First-principles data

crystal	system	theory	remark	energy of the triplet relative to the singlet [kJ/mol]
gaseous Rh(OH)2Cl	-	r2SCAN-D4//ωB97X-D3(BJ)	-	6.5
gaseous Rh(CH3O)3	-	r2SCAN-D4//ωB97X-D3(BJ)	-	28.0
gaseous Ru(Me-amd)2(NH2)2(CO)	Me-amd: N,N'-dimethylacetamidinate	PW6B95-D3(BJ)//ωB97X-D3(BJ)	a species has a lower, rearranged form	16.8